| Compound | Space group | Functional | Result |
|---|---|---|---|
| Hf2CoCu3Al2 | P3m1 | r²SCAN | distance between the nearest cobalt and aluminum atoms 2.47 Å; distance between the nearest copper and aluminum atoms 2.48 Å; distance between the nearest hafnium and cobalt atoms 2.63 Å; distance between the nearest hafnium and copper atoms 2.64 Å |
| K3Bi3TiS8 | R-3m, rhombohedral | r2SCAN+rVV10 | distance between the nearest titanium and sulfur atoms 2.49 Å; distance between the nearest bismuth and sulfur atoms 2.80 Å; distance between the nearest potassium and sulfur atoms 3.11 Å |